When Pb$_{Bi}$ in BiSrO$_2$Br (Cmcm) is calculated with DD-RSH-CAM, the transition level above valence band (+1/0) is 1.28 eV, the transition level below conduction band (+1/0) is 3.99 eV, the transition level above valence band (0/-1) is 1.71 eV and the transition level below conduction band (0/-1) is 3.56 eV.
We ran r2SCAN on the Mg$_{C}$–H$_{i}$ pair in carbon (Fd$\bar{3}$m) and found that its transition level above valence band (+1/0) is 0.77 eV and its transition level above valence band (0/-1) is 1.65 eV.